Calculated properties

MACE-MPA-0 (machine-learned potential) gives Cr4 Zn1 (#87) a cell volume per atom of 12 Å³/atom.
GGA-PBEsol predicts that Ag2 Ca1 Cd2 (#139) has a mean density of states in a window of roughly ±0.2 eV centred on EF of 0.457 states/eV per atom, a c11 of 45.93 GPa, a c12 of 60.89 GPa, a c13 of 58.32 GPa, a c33 of 94.84 GPa and a c44 of 17.55 GPa.
HSE predicts that Cu3Au-type VIr₃ (+3% strain applied along the [001] axis) (remark: doubtful) has an E(ε) − E(0) of 17.34 meV/atom.
HSE06+D3(BJ) predicts that Br6 F3 Lu1 Y2 (#12) (remark: doubtful) has a hole conductivity effective mass (directional harmonic mean) of 1.276 m₀.
PET-OMAD-S (machine-learned potential) predicts that Hf1 Ir1 Rh1 Sn1 (#119) has a cell volume per atom of 17 Å³/atom.
HSE06+D3(BJ) gives Al2 S1 Se2 (#109) a calculated energy gap of 3.5 eV.
GGA-PBEsol predicts that Ag2 Cs1 K1 S4 Zr1 (#3) has a G_VRH of 9.88 GPa, an aggregate Young's modulus Y (VRH) of 26.30 GPa, a highest zone-center phonon frequency of the computed cell of 372.8 cm^-1, an alloy formation enthalpy from the C222 parent compounds K₂Ag₂ZrS₄ and Cs₂Ag₂ZrS₄ of 2.897 meV/atom, a Poisson's ratio νH in the Hill approximation of 0.331 and a longitudinal wave speed cL in a polycrystal of 3.063 km s⁻¹.
GGA-PBEsol predicts that SnSi4Ge2C (Cm) has a cell volume per atom of 19 Å³/atom.
optB88-vdW gives L12 Pd3Au (Pm-3m) a mean density of states in a window of roughly ±0.2 eV centred on EF of 1.341 states/eV per atom.
HSE gives Ba1 La1 O6 Sr1 Ta1 (#8) a cell volume per atom of 16 Å³/atom.
r²SCAN gives Al1 B2 Ga1 N4 (#8) (-2.4% biaxial (100) strain at constant perpendicular cell length) a nearest-neighbor distance averaged over all atoms of 1.644 Å, a shortest N–neighbor distance in the first coordination shell of 1.511 Å and a maximum first-shell bond length around nitrogen of 1.867 Å.
r²SCAN predicts that Li1 O6 Sc1 Sn2 (#146) (-1.2% strain applied along the [0001] axis) (remark: without LO-TO splitting) has a highest phonon wavenumber at q = 0 (without LO–TO splitting) of 707 cm^-1.
r²SCAN gives La1 Ni1 Sr2 (#99) an electrical resistivity at 300 K of 83 μΩ cm.
PET-MAD-S 1.6 (machine-learned potential) predicts that Sb1 Sc2 Te1 (#187) has a c44 of 59.66 GPa, a Poisson's ratio νH in the Hill approximation of 0.246, a longitudinal wave speed cL in a polycrystal of 4.722 km s⁻¹, a polycrystalline transverse sound velocity of 2.741 km s⁻¹ and a Debye characteristic temperature from elastic data of 305.9 K.
vdW-DF2 gives Ba1 O8 Pd1 V2 (#147) (under biaxial strain of -1% in the (112̄0) plane) an E(ε) − E(0) of 1.040 meV/atom and an average in-plane normal stress (+ tensile, − compressive) of -0.936 GPa.
rVV10 gives Mo1 S3 Se5 W3 (#156) (under biaxial strain of -1% in the (0001) plane) an E(ε) − E(0) of 2.932 meV/atom and an average in-plane normal stress (+ tensile, − compressive) of -2.351 GPa.